DFT results

HSE06 on r2SCAN geometries predicts that an O atom (bonded to 2 In and 2 Zn at 1.93 to 2.34 Å) in a-InGaZnO4 cooled at a rate of 3 × 10¹² K/s (quenched structure 1, no defects) (remark: such values missed their lab check; a learned potential made the glass) has a quadrupole coupling C_Q of ¹⁷O of 2.39 MHz.